Calculated properties

According to r2SCAN, lithium metatantalate (LiTaO3) (R3c) (LiNbO3-type structure, in biaxial tension in (11-20), equal strains in the plane, free along its normal) has a biaxial elastic modulus M at small strain of 316 GPa.